[transition-state theory on r²SCAN+rVV10] H-covered Ru(0001) (1 ML, fcc sites), MoF6 adsorbed, in-plane cell area 1.01 nm², pressure of the gas 10 Pa (remark: not checked against measurements; a structure isn't fully relaxed; another reaction may be faster): log10 of the equilibrium fractional coverage by the intact molecule at 250 °C, ignoring reactions = -6.0
[transition-state theory on r²SCAN+rVV10] clean (100)-oriented TiN surface, bis(acetylacetonato)dicarbonylruthenium adsorbed, in-plane cell area 1.78 nm², pressure of the gas 10 Pa (remark: not checked against measurements; the adsorbed molecule has a nearly broken bond): log10 of the equilibrium fractional coverage by the intact molecule at 250 °C, ignoring reactions = 0.0
[transition-state theory on optB88-vdW//r²SCAN+rVV10] adsorbate-free amorphous HfO2, tetrakis(dimethylamido)hafnium adsorbed on a full inhibitor layer of butanethiol (bound by BuSH → C4H9S* + H*; 0.8 per nm²), in-plane cell area 1.19 nm², pressure of the gas 10 Pa (remark: not checked against measurements; one patch of a glass that a learned potential made; with estimated vibrations): log10 of the equilibrium fractional coverage by the intact molecule at 250 °C, ignoring reactions = 0.0
[transition-state theory on ωB97M-V//r²SCAN+rVV10] Cl-covered α-cristobalite SiO2(101) (Cl coverage 4.9 nm⁻²), bis(cyclopentadienyl)ruthenium adsorbed, in-plane cell area 1.63 nm², pressure of the gas 10 Pa (remark: not checked against measurements): log10 of the equilibrium fractional coverage by the intact molecule at 250 °C, ignoring reactions = -7.6
[transition-state theory on rev-vdW-DF2//r²SCAN+rVV10] bare Cu(111), tetrakis(dimethylamido)hafnium adsorbed on a full inhibitor layer of butanoic acid (bound by nPrCOOH → C4H7O2* + ½ H2; 6.1 per nm²), 1.48 nm² cell, gas at 10 Pa (remark: not checked against measurements; with estimated vibrations): log10 of the equilibrium fractional coverage by the intact molecule at 250 °C, ignoring reactions = -11.2
[transition-state theory on rev-vdW-DF2//r²SCAN+rVV10] bare W(110) slab, (cyclopentadienyl)tris(dimethylamido)hafnium adsorbed on a full inhibitor layer of butyltrihydroxysilane (bound by Si(nBu)(OH)3 → SiC4H11O3* + ½ H2; 5.4 per nm²), in-plane cell area 1.48 nm², pressure of the gas 10 Pa (remark: not checked against measurements; with estimated vibrations): log10 of the equilibrium fractional coverage by the intact molecule at 250 °C, ignoring reactions = -11.6